DFT results

near-interfacial O vacancy in the am-Al₂O₃/SnO(001) heterostructure, within SnO, 2.7 Å from interface no. 1; HSE06+D3(BJ) (remark: one site in one model; one charge is only metastable; includes a wider rearrangement of the stack; this method missed its lab check); thermodynamic charge transition level ε(+1/0) referenced to the SnO valence band maximum 0.93 eV